Computed values

* gadolinium-doped ZrO₂ in the polar Pca2_1 phase, Gd on 12.5% of cation sites with compensating V_O on 3.12% of O sites, (001)-oriented film at 0% biaxial strain, single Zr₂₈Gd₄O₆₂ special quasirandom structure: r2SCAN+rVV10 (remark: a more distorted form of the stress-free polar phase is lower) mean Bader charge of Gd 2.21 e